* Sc3YC2Se2 (P3m1, #156): DFT-PBEsol DOS near E_F (about ±0.2 eV) 0.101 states/eV per atom, Hill shear modulus 81.46 GPa, modulus of elasticity (Hill average) 198.8 GPa, second-order elastic constant C11 216.7 GPa, second-order elastic constant C12 67.14 GPa, second-order elastic constant C13 64.78 GPa